| Crystal | Symmetry | Case | Theory | Remark | Result |
|---|---|---|---|---|---|
| rhombohedral lead tin selenide Pb₃SnSe₄ | R3̄m | -3% equibiaxial strain in (0001), other strain components zero | HISS | - | strain-induced change in total energy 21.36 meV per atom; mean biaxial stress (tension positive) -4.279 GPa |
| rhombohedral BaCa₂SeO₆ | R3̄ | +1% (0001) biaxial strain | PET-OMat-S (machine-learned potential) | - | strain-induced change in total energy 2.011 meV per atom; mean biaxial stress (tension positive) 2.085 GPa |
| orthorhombic calcium cadmium zinc sulfide CaCdZn₂S₄ | Amm2 | +1.5% [100] uniaxial strain | PET-MAD-S 1.6 (machine-learned potential) | - | strain-induced change in total energy 0.956 meV per atom; uniaxial stress (tension positive) 0.858 GPa |
| orthorhombic titanium silver boride TiAgB | Cmcm | -1.2% (100) biaxial strain | r2SCAN meta-GGA | doubtful | strain-induced change in total energy 2.823 meV per atom |
| monoclinic SnSi₃Ge₆ | Cm | shear strain of +1.12% between the [010] and [100] directions | DFT (PBEsol) | - | strain-induced change in total energy 0.341 meV per atom; shear stress 0.425 GPa |
| zircon-type LuPO₄ | - | -1.5% [001] uniaxial strain | r2SCAN+D4 | - | strain-induced change in total energy 2.795 meV per atom; uniaxial stress (tension positive) -5.305 GPa |
| tetragonal scandium aluminum nitride Sc₂AlN₃ | I4/mmm | uniaxial ε_[001] = +2.25%, ε_⊥ = 0 | GAM | - | strain-induced change in total energy 4.557 meV per atom; uniaxial stress (tension positive) 6.279 GPa |
| tetragonal CdZn₂STe₂ | I4̄m2 | +3% [001] uniaxial strain | Stillinger-Weber (force field) | - | strain-induced change in total energy 3.560 meV per atom; uniaxial stress (tension positive) 1.436 GPa |
| tetragonal Ti₈Mo₂NiPt intermetallic | I4/mmm | +0.75% (100) biaxial strain | EAM (force field) | - | strain-induced change in total energy 1.327 meV per atom; mean biaxial stress (tension positive) 1.688 GPa |
| rhombohedral lithium tantalum oxide Li₇TaO₆ | R3 | +2.4% [0001] uniaxial strain | DFT (PBEsol) | - | strain-induced change in total energy 2.324 meV per atom; uniaxial stress (tension positive) 3.373 GPa |
| monoclinic strontium calcium oxide SrCa₅O₆ | C2/m | -1.5% equibiaxial strain in (001), other strain components zero | SevenNet-0 (machine-learned potential) | - | strain-induced change in total energy 5.067 meV per atom; mean biaxial stress (tension positive) -3.781 GPa |
| MgCdHg4Te6 | P3m1 | +1.5% biaxial strain in the (0001) plane | GAM | - | strain-induced change in total energy 2.533 meV per atom; mean biaxial stress (tension positive) 0.776 GPa |
| monoclinic scandium oxide ScO₂ | C2/m | +3% [100] uniaxial strain | optB88-vdW | - | strain-induced change in total energy 6.826 meV per atom; uniaxial stress (tension positive) 7.144 GPa |
| diamond cubic Sn | - | +1.2% (001) biaxial strain | HSE06 hybrid DFT | - | strain-induced change in total energy 1.977 meV per atom; mean biaxial stress (tension positive) 0.804 GPa |
| cubic PtAg₃ intermetallic | Pm3̄m | +3% [111] uniaxial strain | EAM (force field) | - | strain-induced change in total energy 6.632 meV per atom; uniaxial stress (tension positive) 4.243 GPa |
| orthorhombic MoPt₂ intermetallic | Immm | +0.8% (100) biaxial strain | PET-OMat-S (machine-learned potential) | - | strain-induced change in total energy 2.908 meV per atom; mean biaxial stress (tension positive) 3.774 GPa |
| ZnZrF6 | R-3 | +1.6% uniaxial strain along [0001] | r2SCAN meta-GGA | - | strain-induced change in total energy 1.347 meV per atom; uniaxial stress (tension positive) 1.249 GPa |
| cubic strontium calcium oxide SrCa₃O₄ | Pm3̄m | +3% equibiaxial strain in (001), other strain components zero | PBEsol+D3(BJ) | - | strain-induced change in total energy 20.72 meV per atom; mean biaxial stress (tension positive) 7.205 GPa |
| β-Si₃N₄ | P6₃/m | uniaxial ε_[112̄0] = -2.25%, ε_⊥ = 0 | MACE-MPA-0 (machine-learned potential) | - | strain-induced change in total energy 7.035 meV per atom; uniaxial stress (tension positive) -9.512 GPa |
| InGa3P2Sb2 | P-4m2 | -3% biaxial strain in the (001) plane | DFT-LDA | - | strain-induced change in total energy 15.35 meV per atom; mean biaxial stress (tension positive) -3.404 GPa |
| rhombohedral SrCaZrPbO₆ | R3 | +1.6% [11̄00] uniaxial strain | MACE-MPA-0 (machine-learned potential) | - | strain-induced change in total energy 1.790 meV per atom; uniaxial stress (tension positive) 2.465 GPa |
| Cd2ZnSeTe2 | I-4m2 | +2.4% shear strain between [001] and [100] | Stillinger-Weber (force field) | - | strain-induced change in total energy 1.365 meV per atom; shear stress 0.618 GPa |
| anatase HfO₂ | - | +2% [001] uniaxial strain | BEEF-vdW | - | strain-induced change in total energy 2.259 meV per atom; uniaxial stress (tension positive) 2.678 GPa |
| monoclinic Cu₂InGaSe₂Te₂ | C2 | -3% (001) biaxial strain | r2SCAN meta-GGA | - | strain-induced change in total energy 15.88 meV per atom; mean biaxial stress (tension positive) -3.313 GPa |
| orthorhombic Mg₄ZnS₂Se₃ | Imm2 | -0.75% (001) biaxial strain | r2SCAN meta-GGA | - | strain-induced change in total energy 0.480 meV per atom; mean biaxial stress (tension positive) -0.430 GPa |
| monoclinic zinc molybdenum oxide ZnMoO₄ | P2₁/c | -1.5% equibiaxial strain in (001), other strain components zero | PET-OMAD-S (machine-learned potential) | - | strain-induced change in total energy 0.761 meV per atom; mean biaxial stress (tension positive) -0.265 GPa |
| tetragonal Fe₄Al₃ intermetallic | I4/mmm | +4.5% [001] uniaxial strain | PET-OMat-S (machine-learned potential) | - | strain-induced change in total energy 5.687 meV per atom; uniaxial stress (tension positive) 3.327 GPa |
| rhombohedral Bi₂Te₃ | - | -1.5% [112̄0] uniaxial strain | GFN1-xTB (tight binding) | - | strain-induced change in total energy 0.598 meV per atom; uniaxial stress (tension positive) -0.377 GPa |
| WMo3Se4Te4 | P3m1 | +1.12% shear strain between [1-100] and [11-20] | SevenNet-l3i5+D3(BJ) (machine-learned potential) | - | strain-induced change in total energy 0.247 meV per atom; shear stress 0.322 GPa |
| trigonal B₂Al₄AsSb₅ | P3m1 | shear strain of +4.5% between the [0001] and [11̄00] directions | DFT (PBEsol) | - | strain-induced change in total energy 4.663 meV per atom; shear stress 1.344 GPa |
| monoclinic In₂Ga₂SSe₃ | Pm | -3% equibiaxial strain in (001), other strain components zero | r2SCAN+D3(BJ) | - | strain-induced change in total energy 17.15 meV per atom; mean biaxial stress (tension positive) -3.723 GPa |
| K2NiF4-type Ba₂SnO₄ | - | +3% [100] uniaxial strain | r2SCAN meta-GGA | - | strain-induced change in total energy 6.648 meV per atom; uniaxial stress (tension positive) 4.402 GPa |